Crystal, Case, Functional, Remark, E_m(Al_Ru–V_Ru) along [2-1-10] [eV], E_m(Al_Ru–V_Ru) along [01-10] [eV]
Al diffusion along the coincidence interface of Ru(0001) with Ta-terminated WC-type TaN(0001), "matched at 16:13 surface cells, rotated by 13.9°, TaN strained by 2.2% and 2.2%", r2SCAN, this method missed its lab check; an idealized interface, 2.29, 2.29